Q: What does r2SCAN give for P substituting for As (8-fold site) in CaRh4As3 (space group P4/mmm) (1 in 12)?
A: The substitutional energy is -0.61 eV.

Task: estimate the r²SCAN+D3(BJ) result for monoclinic BiSBr (space group P21/m).
Answer: hole eff. mass (directional harmonic avg.) 1.770 m_e

Q: What does LDA give for a tetragonal InAl2P2Sb(1 0 0) slab (space group I-4m2) (t_film = 8.2 Å)?
A: The electron affinity χ is 4.19 eV.

Q: What does rVV10 give for a 2D form of tetragonal PH4Br (space group P4/nmm) (number of layers: 1)?
A: The CBM effective mass is 0.96 m_e.

Q: What does r2SCAN give for a monoclinic AgAl(1 0 0) slab (space group C2/m) (t_film = 12.2 Å)?
A: The surface energy per unit area is 1.19 J m-2.

Q: What does r²SCAN+rVV10 give for Ga substituting for Si in a sheet of SiS2 (6.25% Ga)?
A: The calculated widest band gap in the vicinity of the Fermi level is 1.573 eV and the calculated electronic gap between occupied and empty levels is 0.000 eV.

Q: What does HSE06 give for a Zn dopant on an Au site (site 2 of 3) in orthorhombic ordered LaAu2Ga1.5Al0.5 (space group C222) (1/12 substitution)?
A: The substitutional energy is 0.28 eV.

Task: estimate the r2SCAN result for Rb substituting for Cs in CsKPt2O4 (space group Pm) (1 in 4).
Answer: average DOS within approximately ±0.4 eV of the Fermi level 0.521 states/eV per atom

Task: estimate the r2SCAN result for a neutral P-site vacancy (site 4 of 4) in monoclinic In2GaBP4 (space group Pm) (32-atom host supercell) (remark: doubtful: the moment doesn't fit the electron count, so bands are partly filled on this k-mesh).
Answer: M_tot per cell 0.833 Bohr magnetons and maximum site-projected spin moment 0.126 Bohr magnetons

Task: estimate the SG4 result for monoclinic Hf15B3CN11 (space group Cm).
Answer: average DOS within approximately ±0.4 eV of the Fermi level 0.234 states/eV per atom

Q: What does r²SCAN+SOC give for a neutral Ti vacancy (next to 4 Sb and 8 Ti) in Ti5In2Sb (space group I4/mmm) (32-atom cell, from the pure elements) (remark: doubtful: it includes the strain energy of another functional's geometry)?
A: The ΔEf is 1.72 eV.

Task: estimate the HSE06 result for rhombohedral AgBr3 (space group R-3m).
Answer: cell volume per atom 32.7 Å³/atom

Q: What does SOGGA give for the (10-10) surface of Mg3Y3CuSi2 (space group P-62m) (18.5 Å film) (remark: doubtful: it includes the strain energy of another functional's geometry)?
A: The surface energy per unit area is 1.48 J m-2.

Q: What does WC give for hcp Ni (space group P63/mmc)?
A: The net magnetic moment μ is 0.60 μB per atom.
Experimentally, Ni (Fm-3m) has a saturation moment per atom of 0.6 μB (bulk).

Task: estimate the r2SCAN result for orthorhombic TiTaPt2Al4 (space group Pmm2).
Answer: average DOS within approximately ±0.4 eV of the Fermi level 0.586 states/eV per atom

Q: What does r²SCAN+D3(BJ)-ATM give for a neutral Cu-site vacancy in hexagonal Nb2CuC (space group P63/mmc) (32-atom host supercell)?
A: The average DOS within approximately ±0.4 eV of the Fermi level is 0.611 states/eV per atom.

Task: estimate the LDA result for Ni substituting for Co in UCoGa5 (space group P4/mmm) (1 in 4).
Answer: substitutional energy 0.05 eV

Q: What does HSE06 give for a rhombohedral Li3CuCl4(11-20) slab (space group R3m) (t_film = 9.5 Å)?
A: The calculated band gap Eg is 4.10 eV.

Q: What does r²SCAN+rVV10 give for NiGaSn2O6 (space group R3)?
A: The net magnetic moment μ is 0.16 μB per atom.

Task: estimate the HISS result for the (010) surface of FeGeOS (space group P212121) (3.6 Å film) (remark: doubtful: this k-mesh is coarse for a metal).
Answer: electron affinity χ 4.00 eV

Q: What does r²SCAN+D3(BJ)-ATM give for an orthorhombic ordered Sr0.5Ca1.5Ge(1 1 0) slab (space group Pmc21) (t_film = 8.5 Å)?
A: The electron affinity χ is 2.15 eV.

Q: What does r2SCAN give for BaPtZn4 (space group Pmma)?
A: The average DOS within approximately ±0.4 eV of the Fermi level is 0.447 states/eV per atom.

Q: What does HSE06 give for a Pd dopant on an Ir site in trigonal Y3Ir2AgIn3 (space group P31m) (1/6 substitution) (remark: doubtful: it includes the strain energy of another functional's geometry)?
A: The substitutional energy is -0.73 eV.

Task: estimate the PET-OMat-S (machine-learned potential) result for orthorhombic Zr2TiNi4Si4 (space group Imm2).
Answer: bulk modulus B0 165 GPa